Simulation summary

crystal	symmetry	theory	result
Pt3Ga2Sn	No. 11	DFT (r2SCAN)	field gradient Vzz (Sn) 5.67 ×10²¹ V/m²; field gradient's asymmetry (Sn) 0.24
RbVO2(SeO4)·3H2O	No. 4	DFT (r2SCAN)	volume 11.4 Å³/atom